r2SCAN+rVV10 run on rock-salt GaTe (Fm-3m), (100) surface finished: work function = 4.68 eV
r2SCAN meta-GGA run on 1T-LiTiS2 (No. 164), (01-11) face finished: work function = 3.71 eV
r2SCAN meta-GGA run on CuPd2Ir3O6 (No. 164), (10-11) face finished: work function = 5.65 eV
r2SCAN meta-GGA run on Mn2FeN3 (No. 139), (001) face finished: work function = 4.19 eV